Computed values

Within DFT (r2SCAN), the Sc12Cu5In (011) surface in Immm is found to have a surface formation energy of 1.42 J m⁻². Within DFT (r2SCAN), the LaCuAl3 (112) surface in I4mm is found to have a surface formation energy of 1.28 J m⁻². Within revTPSS, tetragonal Nb3Si is found to have a magnetization M of 0.00 μB/atom. the Ti2PbC MAX phase (10-12) surface was studied in r2SCAN+rVV10, where its surface formation energy equals 1.82 J m⁻². the tribarium silicate (112) surface in I4/mcm was studied in DFT (r2SCAN), where its surface formation energy equals 0.78 J m⁻². Ba2CoO4 in P21/c was studied in DFT (r2SCAN), where its density equals 5.57 g cm⁻³, its formation energy ΔEcp relative to the most competing phases equals -12 meV/atom and its energy of cohesion equals 5.17 eV per atom. LiAcN in P4/nmm was studied in r2SCAN+rVV10, where its V/N equals 21.0 Å3/atom. Within r2SCAN+U+rVV10, NiV2O6 in P42/mnm is found to have a maximum local magnetic moment of 1.63 μB, a μ0M of 0.00 T and an energy of the lowest non-ferromagnetic order relative to the ferromagnetic state of -4 meV per magnetic atom. the CsCl-type LaTl (110) surface in Pm-3m was studied in r2SCAN+rVV10, where its E_vac − EF equals 3.12 eV. The (101) surface of CaPt2AlSi in P4/nmm was studied in DFT (r2SCAN), where its E_vac − EF equals 3.36 eV. Within DFT (r2SCAN), the (120) surface of Zr5Ge4 in Pnma is found to have a surface formation energy of 1.77 J m⁻². La4Te2Br3 in P-3m1 was studied in optB86b-vdW, where its exfoliation energy equals 16.3 meV/Å^2. The selenium interstitial in MnCo10B3 in Fm-3m was studied in DFT (r2SCAN), where its binding energy of a single interstitial Se atom equals -0.72 eV, its ΔV_rel(Se_i) equals 8.5 Å³ and its change in total magnetic moment of the cell on adding one Se atom equals -1.5 μB. The (100) surface of CuV2Te4 in Fd-3m was studied in r2SCAN+rVV10, where its surface formation energy equals 0.56 J m⁻². Within DFT (r2SCAN), Sc30Ti6N36H in P1 (without spin polarization) is found to have a ΔEf of -2.09 eV per atom. Within DFT (r2SCAN), B2 GdAl is found to have a magnetization M of 0.00 μB/atom. Within hybrid DFT (HSE06), α-Co2P2O7 in P21/c is found to have a computed band gap of 4.67 eV. HfVO4 in C2/m was studied in DFT (r2SCAN) (remark: the magnetic order is undecided), where its maximum local magnetic moment equals 0.72 μB, its μ0M equals 0.00 T and its energy of the lowest non-ferromagnetic order relative to the ferromagnetic state equals 0.0 meV per magnetic atom. Within r2SCAN+rVV10, with faces that a learned potential relaxed and DFT didn't, LaTiSb3 in Pbcm (face: (1 0 0)) is found to have a 5 nm particle formation energy from slabs optimized with a machine learning potential rather than DFT of -0.665 eV per atom. Copper substituting for aluminum in monoclinic aluminium niobate in C2/m was studied in r2SCAN, against HSE06's band edges, where its donor transition level below the conduction band minimum equals 4.09 eV, its acceptor charge transition level referenced to the VBM equals 2.76 eV and its trap depth of the deepest defect level, relative to the nearest band edge equals 2.36 eV. Within DFT (r2SCAN), RuAl6 in Cmcm is found to have a density of 4.03 g cm⁻³, a formation energy ΔEcp relative to the most competing phases of 0 meV/atom, an energy of cohesion of 4.33 eV per atom and an electronic density of states at the Fermi level N(EF) of 0.27 per eV per atom. the Ca2Au2Bi (111) surface in P4/mbm was studied in r2SCAN+rVV10, where its E_vac − EF equals 3.41 eV. Within r2SCAN+rVV10, Ca3SnSe4 in R-3m is found to have a density of 4.38 g cm⁻³, a formation energy ΔEcp relative to the most competing phases of 36 meV/atom and an energy of cohesion of 4.45 eV per atom. SbSiTe3 in R-3 was studied in r2SCAN+rVV10, where its ΔEf equals -0.14 eV per atom.